| compound | case | method | interatomic distance in the Br–Si bond to the surface before momentum transfer [Å] | net Bader charge of the kicked bromine atom prior to recoil [e] |
|---|---|---|---|---|
| bare p(2×2) buckled-dimer (100) surface of silicon modified by adding 5.1 bromine atoms per square nanometer | recoil ejection of Br from the surface, PKA: outermost Br with 1 Br–Si bond to the surface, direction: outward normal, cell: 1.18 nm², temperature: 0 K | r2SCAN | 2.23 | -0.65 |